Simulation summary

| formula | space group | case | theory | mean density of states in a window of roughly ±0.2 eV centred on EF [states/eV per atom] | mean Fermi speed [10⁵ m/s] |
|---|---|---|---|---|---|
| RhPdZnAl | P4mm, no. 99 | at 3 GPa | rSCAN | 0.289 | 6.287 |